r2SCAN+rVV10 gives the reaction Si-C + CH3OH → Si-OCH3 + H-C of one molecule with one Si-C bond in a-SiOC (9 at.% C, H-free, Si$_{42}$C$_{10}$O$_{64}$ supercell) (at one 1.92 Å bond picked as typical, with the attacked Si bonded to 2 O and 2 C, and the leaving C to 4 Si at angles of 100°, 110° and 113° to the bond) (remark: barely checked against measurements; the glass is a bond-switching model; probably about 0.2 eV too low, to judge by coupled cluster on molecules) a transition-state energy relative to the gas-phase molecule and pristine glass of 3.18 eV and a reaction barrier measured from the molecule's most stable state beside the bond of 3.79 eV.
DFT-r2SCAN gives the C54 TiSi$_{2}$(001)/wurtzite AlN(000$\bar{1}$) (N-terminated) coincidence interface with S at a substitutional Ti site (substituting on the most open Ti site, one solute atom per 0.79 nm², matched at 4:9 surface cells, rotated by 0.1°, AlN strained by 2.5% and 1.9%, with a the shortest axis and c the longest) (remark: not checked against measurements; an idealized interface, with no sites tried inside the AlN; the solute relaxes over 1 Å off that site) an energy change on moving the solute from a substitutional site in bulk TiSi$_{2}$ to the segregation site of -2.14 eV.
DFT-r2SCAN predicts that an O atom (bonded to 2 In and 1 Ga; 3.34 Å from the defect) at an O vacancy holding one H (charge +1; as H on metal; the missing O was bonded to 2 In and 1 Ga; nearest metals Ga at 1.8 Å, In at 2.2 Å, In at 2.3 Å, In at 3.6 Å and Ga at 3.7 Å) in amorphous oxide with a metal composition of In:Ga:Zn = 3:2:1 (remark: such values missed their lab check; a learned potential made the glass) has a ¹⁷O quadrupole coupling C_Q (eQV_zz/h) of -3.61 MHz and an asymmetry η$_{Q}$ of the quadrupole coupling tensor of 0.81.
DFT-r2SCAN gives a threefold-coordinated Ge atom with one dangling bond and three Ge neighbours, near the interface between Al$_{2}$O$_{3}$ and Ge(001) (0.7 Å into the Ge from interface 1, the upper (001) face of Ge against Al2O3, total charge 0, reaction: Ge-H + H′2 → Ge-H′ + HH′) (remark: one path at one site in one model; an end point may not be fully relaxed; not checked against measurements) a final-state energy minus the summed energies of the separate neutral passivated site and gas-phase H$_{2}$ molecule of 0.09 eV.
PBE0-D3(BJ)/SMD//B3LYP-D4 predicts that Zn–S bond cleavage in Zn(OH)(H$_{2}$O)$_{2}$-SH (a cluster model of ZnS) by H$_{3}$PO$_{4}$ in aqueous solution (3 further explicit waters, etchant at 1 mol/L, a path on which the metal first binds the new group) (remark: this method missed its lab check; includes the metal's uptake of water; the metal may hold too few waters) has a Gibbs free energy of the reactant complex relative to the separated reactants at 25 °C of -48.3 kJ/mol, a ΔG of TS1 for Zn-O bond formation at 25 °C with respect to the separate reactants of -29.0 kJ/mol, a free energy at 25 °C of the intermediate with the bond unbroken and a new non-aqua ligand on the metal centre, relative to the isolated reactants of -67.3 kJ/mol, a Gibbs free energy change ΔG on going from the separated reactants to the second TS (Zn–S scission) at 25 °C of -10.8 kJ/mol and a free energy of the product complex with respect to the isolated reactants at 25 °C of -6.9 kJ/mol.
harmonic transition-state theory on RPBE//rev-vdW-DF2 gives Si$_{2}$Cl$_{6}$* → SiCl$_{2}$SiCl$_{3}$* + Cl* on Si-terminated C54-TiSi$_{2}$(111) with 13.2 F/nm² preadsorbed (1.36 nm² cell) (remark: the layer has a lower arrangement that the search missed; the surface itself rearranges; counts from the reactant's rearranged layer; the top may be too high, as its layer is in a higher form than the reactant's; the search may have missed a lower arrangement of the layer; may include a further rebuilding of the surface; the layer is metastable; the barrier may be too low, as DFT didn't follow the whole path; may be too fast, as any rise to the separated fragments isn't counted) a log10(s$_{r}$) at 300 °C, with s$_{r}$ the reactive sticking coefficient without blocking by the layer of -20.7.
DFT-HSE06 predicts that an N dangling bond backed by three Ga, with the N replaced by O, near the Si$_{3}$N$_{4}$/polar GaN interfaces (1.0 Å into the GaN from interface 2, the N face, (000-1), of GaN against Si3N4) (remark: one site in one model; the defect moves or rebonds away from this site; not checked against measurements) has a passivation reaction energy (negative = exothermic) with O$_{2}$ and N$_{2}$ molecules as reservoirs, E$_{F}$ at mid-gap of GaN of -3.60 eV.
PBEsol on HSE06 geometries gives an O vacancy with added NH (charge 0; 1.6 Å into the amorphous InGaZnO4 from the interface; nearest its centre are H at 0.5 Å, N at 0.5 Å and In at 2.3 Å) in a stack of amorphous SiO2 on amorphous InGaZnO4 (remark: atoms' shifts narrowly missed their lab check; one small model of the interface) a mean initial-state In 3d core-level shift (CLS) in binding energy due to the defect for 2 atoms at 2.3 Å from its centre of -0.10 eV, an initial-state In 3d binding energy shift due to the defect, for a single atom 2.4 Å from the defect centre of -0.02 eV, a change in O 1s binding energy on introducing the defect (initial-state model, single atom, lower in value of 2 kinds of site 2.8 Å from the defect centre) of -0.22 eV, a defect-induced O 1s core-level binding energy shift (initial-state approximation, single atom at 2.8 Å from the defect centre, higher-valued of 2 groups there) of -0.09 eV, an initial-state Zn 2p binding energy shift due to the defect, for a single atom 2.9 Å from the defect centre of 0.13 eV and a change in O 1s binding energy on introducing the defect (initial-state model, single atom, lower in value of 2 kinds of site 3.0 Å from the defect centre) of -0.12 eV.
DFT-PBEsol predicts that the band of the antisymmetric Hf-O stretch of O bonded to three Hf and Mo (mixed with the Mo-O stretch of O bonded to three Hf and Mo; the highest in wavenumber of 3 such; one mode per cell) at the reacting site after the step O-MoF5* + H2O → O-MoF4(OH)* + HF (earlier: MoF6 binds at O-H and loses F as HF) on hydroxylated monoclinic HfO$_{2}$($\bar{1}$11) with terminal and bridging OH densities of 2.3 and 2.3 nm⁻² respectively (1.3 nm² cell) (remark: other bonds also changed, which the equation doesn't show; the product may have lower forms) has an average interatomic distance in the bonds that stretch of 2.274 Å.
DFT-r2SCAN predicts that an In atom (bonded to 6 O; 3.89 Å from the defect) at interstitial H (charge -1; as H on metal; nearest metals In at 2.1 Å, In at 2.2 Å, In at 2.4 Å, In at 2.5 Å and In at 3.2 Å) in amorphous In$_{2}$O$_{3}$ (remark: not checked against measurements; a learned potential made the glass; usually not the lowest form at this charge; includes a lasting rearrangement of the glass; without the cell's charged background, about 0.2 eV higher per unit of positive charge; with the core hole its sign may differ) has an initial-state chemical shift of the In 1s binding energy from its mean in the defect-free film of 0.14 eV and an In 1s BE shift (initial state only, same atom, defective minus pristine) of -0.01 eV.
HSE06-D3(BJ)//r2SCAN+rVV10 gives the ligand transfer F* + Hacac → acac* + HF, which hands acac to a top Ga atom (originally bonded to 5 F) on amorphous GaF3 (1.39 nm² cell) (remark: r2SCAN+rVV10 missed its lab check on barriers; a lower path may exist; one site of one small amorphous model; other bonds change too; the product has a lower form) a largest cumulative energy rise from any state to a later one on the reaction and desorption pathway of 1.55 eV.
r2SCAN+rVV10 gives an isolated W adatom on Mg(0001) a nearest-neighbor Mg distance at the saddle point of the minimum-barrier hop of 2.77 Å, a saddle-point height over the outermost atom of the clean surface, lowest-energy hopping path of 1.90 Å and an abs(μ$_{spin}$) on the adatom (Hirshfeld, easiest-hop saddle) of 4.32 μ_B.
r2SCAN ΔSCF gives a Cd-for-Ga substitution neighboring an O-for-N substitution in GaN (charge 0, atom: Cd with 3 N at 2.16 Å and 1 O at 2.28 Å, part of the defect) (remark: such values missed their lab check, which had only other elements) a Cd 3d BE shift referenced to the cadmium-on-gallium defect with charge -1 of 0.83 eV, an initial-state component of the Cd 3d XPS chemical shift, referenced to cadmium substituting for gallium in the -1 charge state of 0.75 eV and a Cd 3d XPS shift due to final-state effects (referenced to cadmium substituting for gallium in the -1 charge state) of 0.08 eV.
HSE06 ΔSCF predicts that an O atom (bonded to 3 Al at 1.76 to 1.82 Å; 2.6 Å from the defect's centre; 2.9 Å into the amorphous Al2O3 from the interface) at an O vacancy (charge 0; 5.2 Å into the amorphous Al2O3 from the interface) in a stack of a-Al$_{2}$O$_{3}$ on a-SiO$_{2}$ (remark: atoms' shifts narrowly missed their lab check; one small model of the interface) has a ΔE$_{B}$(O 1s) relative to the same atom in the defect-free system of 0.06 eV.
DD-PBE0 on HSE06 geometries predicts that a B-for-Mg substitution neighboring a Sc-for-Mg substitution in MgO (charge -1, spin 1/2, about Cs symmetry, nucleus: Sc with 6 O at 2.05 to 2.41 Å and 1 B at 2.38 Å, part of the defect, 2.38 Å from the atom with the most spin) (remark: transition-metal guests' couplings missed their lab check) has a Fermi contact hyperfine coupling of ⁴⁵Sc of -5.48 MHz and an anisotropic hyperfine constant b of ⁴⁵Sc (A∥ = a + 2b) of 8.49 MHz.
DFT-HSE06 predicts that a Ru-for-Si substitution in 4H-CSi (4H polytype, charge +1, spin 1/2, on the hexagonal site of Si, about C1 symmetry, nucleus: Si with 4 C at 1.88 to 1.90 Å, 3.12 Å from the atom with the most spin) (remark: sensitive to the k-mesh; the isotropic part lacks core polarization) has a weakest principal silicon-29 hyperfine coupling of -6.71 MHz, an intermediate-magnitude principal value of the ²⁹Si hyperfine tensor of -7.04 MHz and a ²⁹Si principal hyperfine coupling constant of largest magnitude of -18.4 MHz.